| Formula | Symmetry | System | Method | Remark | Highest optical phonon frequency at Γ [cm⁻¹] |
|---|---|---|---|---|---|
| scheelite hafnium germanate | - | +1.5% [110] uniaxial strain | SevenNet-0 (machine-learned potential) | without LO-TO splitting | 724 |
| ordered Sc0.5In0.5N | R-3m | -3.6% equibiaxial strain in (0001), other strain components zero | LDA | without LO-TO splitting | 657 |